PET-OMat-S (machine-learned potential) gives NiAuAgIn₂ in P3m1 an average volume per atom of 19.6 A^3/atom.
EAM (force field) predicts that Ti2AuAg in Pmm2 has an average volume per atom of 17.8 A^3/atom.
PBEsol+DMFT predicts that Hf₆CrSn₂ in P-62m has a calculated energy gap of 0.00 eV.
MACE-MPA-0 (machine-learned potential) gives NbV₈Mo in C2/m a formation energy per atom of -0.01 eV per atom.
WC predicts that Sc₂HfIn in P4/mmm has a bulk elastic modulus of 81 GPa.
PBEsol predicts that Cd₂HgS₃ in Imm2 has a bulk elastic modulus of 60 GPa.
TM gives Ni₂Pd in P2/m a net magnetic moment μ of 0.59 Bohr magnetons per atom.
PBEsol predicts that BaYAlO4 in Imma (on the lattice of BaScAlO4) has a direction-averaged hole mass mh (harmonic mean) of 1.153 m_e.
r²SCAN gives IrSn in R-3m a density ρ of 14.41 g/cm3, an average nearest-neighbor distance ⟨dNN⟩ of 2.751 Å, a lattice parameter a of 3.175 Å, a c-axis lattice parameter of 12.30 Å and a minimum nearest-neighbour distance for Ir of 2.751 Å.
r²SCAN predicts that LuCr₄C₄ in I4/m has a D(E) averaged from about 0.2 eV below to about 0.2 eV above EF of 0.773 states/eV per atom.
EAM (force field) gives Co₂Ag₂Cu₃ in R3m (under 3 GPa) an average volume per atom of 13.2 A^3/atom.
BEEF-vdW predicts that Fe3PtPdNi7 in Pmmm (+3.6% shear strain between [010] and [001]) has a D(E) averaged from about 0.4 eV below to about 0.4 eV above EF of 0.939 states/eV per atom, a spin polarization near the Fermi level of -64.20 % and a maximum spin magnetic moment on a single atom of 2.986 μB.
r²SCAN gives Mn₃Ir₄Ga in Pmmm ((001)-plane biaxial strain: -2.4%, cell clamped out of plane) a D(E) averaged from about 0.2 eV below to about 0.2 eV above EF of 0.728 states/eV per atom, a spin polarization near the Fermi level of 18.16 % and a maximum spin magnetic moment on a single atom of 3.291 μB.
PET-OMat-S (machine-learned potential) gives TaCo₇ in Fm-3m (remark: without LO-TO splitting) a top zone-centre optical mode of 257 1/cm.
MGGAC predicts that MoWPt₄ in C2/m ((100)-plane biaxial strain: +1.6%, cell clamped out of plane) has a D(E) averaged from about 0.2 eV below to about 0.2 eV above EF of 0.573 states/eV per atom.
r2SCAN+rVV10 predicts that TiTaFeCo in F-43m has a net magnetic moment μ of 0.45 Bohr magnetons per atom.
HSE06 predicts that Al5Ga3N6Sb2 in Cm has a D(E) averaged from about 0.4 eV below to about 0.4 eV above EF of 0.117 states/eV per atom.
r²SCAN gives ScInTa₂O₈ in P2 (remark: doubtful) a direction-averaged hole mass mh (harmonic mean) of 2.707 m_e.
PBEsol gives Mg₃Y₃CuSi₂ in P-62m a bulk elastic modulus of 75 GPa.
PBEsol+D3(BJ) predicts that Ga₂Al₂NAs₃ in P-4m2 (under biaxial strain of +2.25% in the (001) plane) has a calculated direct gap Eg,dir of 0.551 eV.
mBEEF predicts that HfZr3Co4Ni4In4 in P-43m has a net magnetic moment μ of 0.50 Bohr magnetons per atom.
HSE06 gives orthorhombic GeS in Pnma a calculated energy gap of 1.73 eV. In experiments on it, the band gap is 1.65 eV (orthorhombic, direct).
r²SCAN gives InAlNAs in Pmm2 a D(E) averaged from about 0.2 eV below to about 0.2 eV above EF of 0.223 states/eV per atom and an average Fermi velocity of 6.653 10⁵ m/s.
PBEsol+DMFT gives Fe₅Ge in P-3m1 (under biaxial strain of +1% in the (11-20) plane) a highest long-lived on-site d-electron moment in the paramagnetic (PM) phase of 2.278 μB and a largest unscreened (instantaneous) d-shell local moment of 2.576 μB.